(0 1 0) ordered In₀.₂Ga₀.₈As₀.₆Sb₀.₄ surface in #44, 8.5 Å thick film | GGA-PBE | ionisation energy 4.50 eV
(1 1 1) Ag₃Zn surface in #221, 9.2 Å thick film | GGA-PBE (remark: doubtful) | N(E) within ~0.2 eV of EF 0.342 states/eV per atom
Ta₂Nb₂C₃ in #160 | GGA-PBE | N(E) within ~0.2 eV of EF 0.328 states/eV per atom
KMgP in #129, Pᵢ⁰ center, 24-site supercell | GGA-PBEsol (remark: doubtful) | total magnetic moment per cell 0.110 μ_B | largest local spin magnetic moment μ_spin 0.013 μ_B
ordered Sn₀.₁₂₅Si₀.₃₇₅Ge₀.₅ in #215, Va_Sn⁰ center, 32-atom supercell, elemental reference states | PET-OMat-S (machine-learned potential) | ΔEf 2.31 eV
rhombohedral BN, 2D form, 3 monolayers | HSE (remark: doubtful) | ionisation energy 6.68 eV
ordered Sb₂S₁.₅Se₀.₅Te, 2D form | GGA-PBE (remark: doubtful) | ionisation energy 5.13 eV
AlGa₅As₆ in #157 | GFN1-xTB (tight binding) | volume per atom 23.6 Å³/atom
ordered PtSe₁.₅Te₀.₅ in #156, 2D form, thickness 1 layer | GGA-PBE (remark: doubtful) | electron affinity (EA) 4.83 eV
ordered Ta₀.₅Nb₀.₅SSe in #187, Sb_Nb center, substitution level 1/4 | LDA (remark: doubtful: it includes the strain energy of another functional's geometry) | substitutional energy 4.11 eV
GaS in #166, 2D form, thickness 1 layer | vdW-DF-C09 | cleaving energy 0.39 J/m2
SrPbZrHfO₆ in #82 | GGA-PBEsol | volume per atom 13.7 Å³/atom